Calculated properties

When Cs2PdAu2 in Cmcm is calculated with r2SCAN+rVV10, the net magnetization is 0.00 μB/atom.
We ran r²SCAN on Co2W4O11Te2 in I4/mmm (remark: the magnetic order is undecided) and found that its net magnetization is 0.20 μB/atom.